First-principles data

1. TlBa₂Ta₃O₁₀ (space group P4/mmm), (001) face: r2SCAN+rVV10 surface energy 0.31 J/m²